DFT results

rev-vdW-DF2 run on N2H4 adsorbed on Ru(10-15) precovered with 1.2 chd per nm², 1.69 nm² cell, chd: 1,3-cyclohexadiene finished: net Bader charge on the adsorbate = 0.15 e, work function change on adsorption = -0.69 eV, highest harmonic wavenumber of the adsorbate = 3386 cm-1
r²SCAN+rVV10 run on α-cristobalite SiO2(101) with 4.9 single silanols per nm², etch step (*NH)SiF(CH3)2 + HF(g) → *NH2 + SiF2(CH3)2(g) (HF breaking the last Si-N back bond), 1.63 nm² cell (remark: not checked against measurements) finished: adsorption energy before reaction (negative if bound) = -0.41 eV, reaction energy (from the separated reactants to the separated products) = -0.60 eV, reaction energy (from the separated reactants to the adsorbed products, before desorption) = -1.07 eV, desorption energy of the gaseous product = 0.48 eV
PBEsol ΔSCF on r²SCAN+rVV10 geometries run on hydroxylated monoclinic HfO2(-111), with 2.3 terminal OH and 2.3 bridging OH per nm², surface O atom (bonded to 2 Hf, and to In of the adsorbate; 0.7 Å below the adsorbate-free surface's top heavy atom) beside the adsorbed product of the step O-H* + InMe3 → O-InMe2* + CH4, coverage 0.76 per nm² (remark: its lab check passed, but had no case like this; the product may have lower forms) finished: core-level O 1s binding energy (from the vacuum level of the adsorbate-free surface, calibrated to one measured line) = 535.00 eV, core-level O 1s binding-energy shift (relative to the substrate's own line) = -0.35 eV
RPBE//rev-vdW-DF2 run on reaction Sc(Me-amd)Cp2(g) + 4 [Al(CH3)2Cl]2(g) → Al3Sc(s) + AlCp(g) + 4 Al(CH3)Cl2(g) + 19/2 C2H4(g) + 2 HCN(g) + 5 H2(g), Me-amd: N,N'-dimethylacetamidinate (remark: this method missed its lab check, putting depositions too far uphill) finished: electronic reaction energy = 15.88 eV, reaction free energy with each gas at 1 bar (200 °C) = 3.62 eV, reaction free energy with each gas at 1 bar (300 °C) = 1.38 eV, reaction free energy with each gas at 1 bar (400 °C) = -0.82 eV